Simulation summary

ordered Hg<sub>0.8</sub>Zn<sub>0.2</sub>S(11-20) slab in R3m, 8.3 Å thick; HSE06+D4; ionization energy 6.29 eV
In<sub>3</sub>Ga<sub>3</sub>Se<sub>4</sub>Te<sub>2</sub> in Cm, isolated sheet, layer count 2; revTPSS (remark: doubtful); ionization energy 5.31 eV